{"compound": "(111) surface of germanium with every outermost atom terminated by a single hydrogen atom", "system": "etch step H(g) → H (on the site's own Ge), with the surface's Ge-Ge (the named bond) parted (the first reaction of H• near the Ge-Ge back bond of (*Ge)2GeH2; once the site has reacted with 1 H2), 1.25 nm² slab model", "method": "r2SCAN+rVV10", "length of the new Ge-H bond in the product [Å]": 1.54}